First-principles data

1. Zr in P63/mmc, Si on Zr's site: r2SCAN magnetic moment on the Si atom 0.0 Bohr magnetons, defect relaxation volume -14.9 Å³, shortest Si-Zr interatomic distance 3.06 Å